Lu3ScCS3 (space group Amm2) | TM | near-Fermi-level density of states (DOS, window half-width ≈ 0.4 eV) 0.281 states/eV per atom
Ca3Ga4Al2 (space group C2/m), neutral O_i, 27-atom cell | r²SCAN | max. displacement of host atoms 0.725 angstrom
Ti3CoPd2 (space group P4/mmm), neutral V_Co, 24-atom cell | r²SCAN (remark: doubtful: it relaxed to a cell whose proportions differ from the given one's by over 8%) | near-Fermi-level density of states (DOS, window half-width ≈ 0.4 eV) 0.903 states/eV per atom | electron spin polarization in an energy window around EF 13.48 % | total spin moment ms of the cell 3.546 μ_B | largest local spin magnetic moment μ_spin 1.499 μ_B
V6IrGa (space group Pm-3), Ge_Ga, 1 in 4 | r2SCAN+rVV10 | near-Fermi-level density of states (DOS, window half-width ≈ 0.4 eV) 0.895 states/eV per atom
silver tetracyanoborate (space group P-43m), As_N, 1 in 16 | r²SCAN | theoretical largest energy gap near the Fermi level 3.781 eV | theoretical energy separation between the highest filled and lowest empty states 3.781 eV
YPt2In (010) surface (space group P21/m), 6.5 Å film | PBEsol | surface energy γ 1.46 J/m^2
Sr6GeN2 (space group C2/m) | PET-OMat-S (machine-learned potential) | mean atomic volume 32.0 Å3/atom
Ag2HgSnSe2Te2 (space group C2), Cd_Ag, 1 in 8 | BEEF-vdW (remark: doubtful: it includes the strain energy of another functional's geometry) | substitutional energy -0.56 eV
RuO2 (space group P42/mnm) | vdW-DF3-opt2 | near-Fermi-level density of states (DOS, window half-width ≈ 0.4 eV) 0.689 states/eV per atom
Sc2CuSe4 (space group I41/amd), Br_Se, 1 in 16 | r²SCAN | near-Fermi-level density of states (DOS, window half-width ≈ 0.4 eV) 0.464 states/eV per atom
ordered Sr0.5Ca0.5F (space group R-3m), O_F, 25% O | r²SCAN | lattice parameter a 4.007 angstrom | lattice parameter c 19.62 angstrom | avg. dopant–NN distance (4 neighbors) 2.400 angstrom | change in cell volume per atom -1.236 %
1T-tin disulfide, ultrathin sheet, 1 layer | r2SCAN+D3(BJ) | average electron effective mass 0.37 m₀